{"compound": "Cu2LiNaSe2", "space_group": "P4mm", "method": "DFT-PBEsol", "B_0 [GPa]": 38}
{"compound": "CdF6HgRb2", "space_group": "Fm-3m", "method": "DFT-PBE", "B_0 [GPa]": 52}